First-principles data

hybrid DFT (HSE06) run on CaFe2Si2 (I4/mmm), +2% uniaxial strain along [100] (remark: doubtful) finished: lowest optical phonon at the zone centre (negative if imaginary) = 140.1 cm⁻¹
rVV10 run on TlSiS3 (P-31m), +1% isotropic strain within the (0001) plane finished: lowest optical phonon at the zone centre (negative if imaginary) = 23.23 cm⁻¹
MACE-MPA-0 (machine-learned potential) run on rhombohedral bismuth ferrite (R3c), -1% strain applied along the [0001] axis finished: lowest optical phonon at the zone centre (negative if imaginary) = 83.00 cm⁻¹
HSE03 run on B2 rhodium aluminide, -3% (110) biaxial strain, out-of-plane dimension fixed finished: lowest optical phonon at the zone centre (negative if imaginary) = 299.3 cm⁻¹
PET-OMAD-S (machine-learned potential) run on Na2CdSiS2Se2 (Fmm2) finished: lowest optical phonon at the zone centre (negative if imaginary) = 44.37 cm⁻¹
hybrid DFT (HSE06) run on ScRh2NiB (P4/mmm), -3% isotropic strain within the (110) plane finished: lowest optical phonon at the zone centre (negative if imaginary) = 80.32 cm⁻¹
DFT-PBEsol run on ZnRuGa (Cmcm) finished: lowest optical phonon at the zone centre (negative if imaginary) = 45.51 cm⁻¹, electron-phonon coupling constant λ = 0.540, electrons' mean free path at 300 K = 4.080 nm
PET-MAD-S 1.6 (machine-learned potential) run on Li4Be4AsP3 (Imm2) finished: lowest optical phonon at the zone centre (negative if imaginary) = 99.02 cm⁻¹
rVV10 run on Hf2TiSe3Te3 (P3m1), at 1.5 GPa finished: lowest optical phonon at the zone centre (negative if imaginary) = 22.43 cm⁻¹
rev-vdW-DF2 run on IrSe2 (P42/mnm) finished: lowest optical phonon at the zone centre (negative if imaginary) = -97.68 cm⁻¹
SOGGA run on TiZrZn2 (Fm-3m) finished: lowest optical phonon at the zone centre (negative if imaginary) = 171.3 cm⁻¹
MACE-MPA-0 (machine-learned potential) run on RhPdZnAl (P4mm), at 6 GPa finished: lowest optical phonon at the zone centre (negative if imaginary) = 120.1 cm⁻¹